Calculated properties

formula & symmetry & case & theory & remark & result \\
\hline
bare Rh(111) & - & Cl atom (bonded to Si) of intact adsorbed SiMeCl3, coverage 1.01 per nm² & r2SCAN on r2SCAN+rVV10 geometries & at best metastable, as a reacted form is lower & initial-state Bader charge of Cl (no core hole) -0.74 e \\
SiO₂(101) (α-cristobalite, single SiOH: 4.9 nm⁻²) & - & Cl atom (in ClH2NOV; bonded to V) of the adsorbed product of the step O-VOCl2* + NH3 → O-VOCl(NH2)* + HCl (earlier: VOCl3 binds at O-H and loses Cl as HCl), coverage 0.61 per nm² & r2SCAN on r2SCAN+rVV10 geometries & the product may have lower forms & initial-state Bader charge of Cl (no core hole) -0.51 e; Q_Bader of Cl (final state, incl. core-hole charge) 0.13 e; gain in QTAIM electron population of the adsorbate due to the core hole (exaggerates the charge transfer) 0.18 \\
bare hexagonal La2O3(0001) & - & Cl atom (bonded to 3 La of the surface) of reacted Si2Cl6 (split into Cl4Si2 (on La and O) and 2 × Cl (on La)), coverage 0.83 per nm² & r2SCAN on r2SCAN+rVV10 geometries & other products may be lower; a little less sure, as it converged slowly & Q_Bader of Cl (final state, incl. core-hole charge) -0.01 e; gain in QTAIM electron population of the adsorbate due to the core hole (exaggerates the charge transfer) 0.16 \\
bare, unpassivated (10-10) AlN & - & Cl atom (in Cl2HSi; bonded to Si, and to Al of the surface) of reacted SiHCl3 (split into Cl2HSi (on Al and N) and Cl (on Al)), coverage 1.08 per nm² & r2SCAN on r2SCAN+rVV10 geometries & other products may be lower & initial-state Bader charge of Cl (no core hole) -0.81 e; Q_Bader of Cl (final state, incl. core-hole charge) -0.06 e; gain in QTAIM electron population of the adsorbate due to the core hole (exaggerates the charge transfer) 0.18 \\
bare W(110) & - & Cl atom (bonded to 3 W of the surface; one of 3 alike) of reacted InCl3 (split into In (on W) and 3 × Cl (on W)), coverage 0.88 per nm² & r2SCAN on r2SCAN+rVV10 geometries & other products may be lower & initial-state Bader charge of Cl (no core hole) -0.63 e; Q_Bader of Cl (final state, incl. core-hole charge) -0.12 e; gain in QTAIM electron population of the adsorbate due to the core hole (exaggerates the charge transfer) 0.54; initial-state ΔBE(Cl 2p3/2) range across like atoms (max − min) 0.12 eV \\
clean Y₂O₃(111) (bixbyite, space group Ia-3) & - & Cl atom (bonded to 3 Y of the surface) of reacted HfCl4 (split into Cl3Hf (on O and Y) and Cl (on Y)), coverage 0.52 per nm² & r2SCAN on r2SCAN+rVV10 geometries & other products may be lower & initial-state Bader charge of Cl (no core hole) -0.80 e; Q_Bader of Cl (final state, incl. core-hole charge) 0.00 e; gain in QTAIM electron population of the adsorbate due to the core hole (exaggerates the charge transfer) 0.16 \\
bare cubic TaN(100), distorted & - & Cl atom (bonded to Ta of the surface) of reacted GaCl3 (split into Cl2Ga (on Ta) and Cl (on Ta)), coverage 0.65 per nm² & r2SCAN on r2SCAN+rVV10 geometries & the thin slab distorts; the surface is metastable, as it has a lower form; other products may be lower & initial-state Bader charge of Cl (no core hole) -0.67 e; Q_Bader of Cl (final state, incl. core-hole charge) -0.01 e; gain in QTAIM electron population of the adsorbate due to the core hole (exaggerates the charge transfer) 0.46 \\
Ti₂N (dititanium nitride) & P4₂/mnm, #136 & Clᵢ center, another low site, Cl next to 6 Ti and 2 N, 1.77 Å from the nearest ideal Ti site & DFT-r2SCAN & - & partial charge on chlorine from Bader analysis -1.04 e; Bader atomic volume of chlorine 15.2 Å^3 \\